{"formula": "Fe5O8", "sg": "C2/m", "xc": "r2SCAN+U", "electron DOS mass m_de [m0]": 1.3, "effective density of states at the conduction band edge at room temperature [per cm³]": 3.9e+19, "ΔE to next CB (same spin) [eV]": 1.51, "opposite-spin CB edge relative to the overall CB minimum [eV]": 1.06, "effective mass (holes) [m0]": 1.7, "hole density-of-states effective mass [m0]": 3.5}
{"formula": "BaAgRhCl₆", "sg": "P312, no. 149", "xc": "r2SCAN+rVV10", "electron DOS mass m_de [m0]": 4.5, "effective density of states at the conduction band edge at room temperature [per cm³]": 2.4e+20, "gap to the next-higher conduction band [eV]": 0.12, "effective mass (holes) [m0]": 5.9, "hole density-of-states effective mass [m0]": 7.1, "hole effective density of states (Nv) at room temperature [per cm³]": 4.8e+20}